DFT results

γ-InSe (R3m) doped with Cl on 6.25% of the Se sites (1.1×10²¹ cm⁻³) (bulk layered host, neutral dopant superlattice, site next to 3 In on the +z side of its layer, pristine r2SCAN+rVV10 lattice constants, without spin-orbit coupling) was studied in r²SCAN on r²SCAN+rVV10 geometries (remark: the same calculation in HSE06 missed its lab check; the sampled k-points may miss some valleys), where its rise of the absorption edge (undoped host with as many electrons in jellium) equals 0.974 eV, its optical effective mass (undoped host with as many electrons in jellium) equals 0.402 m_e and its unscreened plasma energy (undoped host with as many electrons in jellium) equals 1.91 eV.

γ-InSe (R3m) with P on 6.25% of the Se sites (1.1×10²¹ cm⁻³) (bulk layered crystal, periodic array of neutral dopants, site beside 3 In (in its layer's lower half, along z), at the undoped r2SCAN+rVV10 lattice, site symmetry 3m, no spin-orbit coupling) was studied in HSE06 on r²SCAN+rVV10 geometries (remark: this method missed its lab check; another form is close in energy, and other methods may prefer it), where its rise of the absorption edge equals 0.586 eV.

the P-4m2 phase of GaAlAs2 with silicon substituted for 6.25% of its gallium atoms (6.8×10²⁰ dopants per cm³) (ordered alloy, periodic dopants in charge state q = 0, undoped lattice parameters from r2SCAN, w/o SOC) was studied in r²SCAN (remark: the same calculation in HSE06 missed its lab check; the sampled k-points may miss some valleys), where its rise of the absorption edge (undoped host with as many electrons in jellium) equals 0.365 eV, its optical effective mass (undoped host with as many electrons in jellium) equals 0.329 m_e and its unscreened plasma energy (undoped host with as many electrons in jellium) equals 1.69 eV.

Within TASK on r²SCAN geometries, rutile GeO2 (P42/mnm) with a 2.08% H fraction on the O sublattice (1.5×10²¹ cm⁻³) (neutral dopants arranged periodically, fixed undoped r2SCAN cell, without spin-orbit interaction) (remark: the same calculation in HSE06 missed its lab check; dopant states pin the Fermi level, so the carrier count is an estimate) is found to have a rise of the absorption edge (undoped host with as many electrons in rigid bands) of 0.818 eV, an optical effective mass (undoped host with as many electrons in rigid bands) of 0.402 m_e and a unscreened plasma energy (undoped host with as many electrons in rigid bands) of 1.36 eV.

Ge (Fd-3m) with Be on 3.12% of the Ge sites (1.4×10²¹ cm⁻³) (periodic array of neutral dopants, at the undoped r2SCAN lattice, no spin-orbit coupling, conduction band edge taken at L) was studied in TASK on r²SCAN geometries (remark: the same calculation in HSE06 missed its lab check), where its rise of the absorption edge equals 1.438 eV, its optical effective mass of the holes equals 0.343 m_e and its unscreened plasma energy equals 3.31 eV.

Within r²SCAN, the P-4m2 phase of GaAlAs2 with zinc substituted for 6.25% of its gallium atoms (6.8×10²⁰ dopants per cm³) (ordered alloy, periodic dopants in charge state q = 0, undoped lattice parameters from r2SCAN, w/o SOC) (remark: the same calculation in HSE06 missed its lab check) is found to have a rise of the absorption edge of 0.267 eV, an optical effective mass of the holes of 0.493 m_e and a unscreened plasma energy of 1.38 eV.

InP (F-43m) with Mn on 3.12% of the In sites (6.1×10²⁰ cm⁻³) (periodic array of neutral dopants, at the undoped r2SCAN+rVV10 lattice, site symmetry -43m, no spin-orbit coupling) was studied in LAK on r²SCAN geometries (remark: the same calculation in HSE06 missed its lab check), where its rise of the absorption edge (undoped host with as many holes in rigid bands) equals 0.315 eV, its optical effective mass (undoped host with as many holes in rigid bands) equals 0.551 m_e and its unscreened plasma energy (undoped host with as many holes in rigid bands) equals 1.24 eV.

germanium-doped InSb (F-43m) with a dopant concentration of 4.5×10²⁰ atoms/cm³ (3.12% of the antimony replaced) (neutral dopants in a periodic supercell, lattice constants fixed at the undoped r2SCAN+rVV10 values, without SOC) was studied in r²SCAN (remark: the same calculation in HSE06 missed its lab check), where its rise of the absorption edge (undoped host with as many holes in rigid bands) equals 0.404 eV, its optical effective mass (undoped host with as many holes in rigid bands) equals 0.375 m_e and its unscreened plasma energy (undoped host with as many holes in rigid bands) equals 1.29 eV.